First-principles data

Formula & Space group & Case & Method & Result \\
\hline
SrAgTeBr & P4/nmm & - & HSE & theoretical direct gap E$_g$,dir 1.943 eV; orientationally averaged effective hole mass (harmonic average) 0.598 m₀ \\
MgZn3W4O16 & C2 & - & HSE & theoretical direct gap E$_g$,dir 4.482 eV \\
Cu2CdGeSe2Te2 & Fmm2 & -2.4% uniaxial strain along [100], other dimensions held & HSE & theoretical direct gap E$_g$,dir 0.642 eV \\
barium gallium selenide BaGa$_2$Se$_4$ & #66 & +2.25% equibiaxial strain in (010), other strain components zero & HSE & theoretical direct gap E$_g$,dir 3.063 eV \\
Ge$_2$N$_2$O & #36 & +0.75% [100] uniaxial strain & HSE & theoretical direct gap E$_g$,dir 4.537 eV; strain energy 0.367 meV per atom; uniaxial stress (tension positive) 1.379 GPa \\
C14H10 & P21 & at 1 GPa & PBEsol+D3(BJ) & theoretical direct gap E$_g$,dir 2.776 eV \\
AcLaTl$_2$Te$_3$Se & #12 & +1% equibiaxial strain in (001), other strain components zero & PBE0 & theoretical direct gap E$_g$,dir 2.768 eV \\
ZnInGaSe$_3$Te & #1 & +2.4% uniaxial deformation along [100], cell otherwise fixed & TASK & theoretical direct gap E$_g$,dir 2.212 eV \\